compound	space group	system	functional	theoretical band gap [eV]
Ir6Zn3Al2Ga	#71	-	PBEsol	0.0
Zr4SnC2As	#187	-	HSE06	0.0
MgCdF4	I41md	-	PBEsol	4.0
Mg5ZnO6	#155	ε_biax = +1% in the (0001) plane	PBEsol	2.6
Pb4SnSTe4	#166	ε_biax = -1% in the (10-10) plane	HSE06	0.7
YScB4	Pmmm	1 + 1 superlattice	LDA	0.0
RbBaBi	#129	-	PBEsol	0.5
BaAsH	#11	-	PBEsol0+SOC	1.5